a-HfO₂ on a-SiO₂, Hf atom (bonded to 8 O at 2.10 to 2.42 Å; 4.6 Å from the defect's centre; 2.0 Å into the amorphous HfO2 from the interface) at interstitial O (charge +2; 5.4 Å into the amorphous HfO2 from the interface) in a stack by HSE (remark: one small model of the interface; includes a wider rearrangement of the stack) → Hf IAO charge (ground state) 1.59 e